DFT (r2SCAN) run on monoclinic HfO2 (space group P21/c), Co on Hf's site, net spin 4 μB at charge -1 and 3 μB at charge -2 finished: mass-weighted displacement ΔQ between the charge states (-1/-2) = 1.75 amu^½ Å, largest displacement of an atom between the charge states (-1/-2) = 0.12 Å